Calculated properties

According to DD-PBE0 on HSE06 geometries, Se on Si's site next to Te on Si's site in diamond cubic Si (space group Fd-3m) (charge +1, spin 1/2, about C3v symmetry, nucleus: Se with 3 Si at 2.41 to 2.42 Å, part of the defect, 2.41 Å from the atom with the most spin) (remark: probably depends on the cell's size; sensitive to the k-mesh; the isotropic part lacks core polarization) has an A$_{iso}$(⁷⁷Se) of 769 MHz and an anisotropic ⁷⁷Se hyperfine coupling constant b (A∥ = a + 2b) of 14.3 MHz.